Computed values

HISS predicts that W₃Au [Pm3̄n, no. 223] (-1.6% uniaxial strain parallel to [111]) has a calculated band gap of 0.00 eV.